* diamond-cubic Ge in Fd-3m, B on Ge's site next to S on Ge's site, at the measured lattice, charge 0, spin 1/2, about Cs symmetry, nucleus: Ge with 4 Ge at 2.42 to 2.44 Å, 2.42 Å from the atom with the most spin: DD-PBE0 on HSE06 geometries (remark: rough, as it's sensitive to the k-mesh; the isotropic part lacks core polarization) isotropic ⁷³Ge hyperfine constant -2.36 MHz, ⁷³Ge anisotropic hf coupling A$_{aniso}$ (A∥ = A$_{iso}$ + 2A_aniso) -1.77 MHz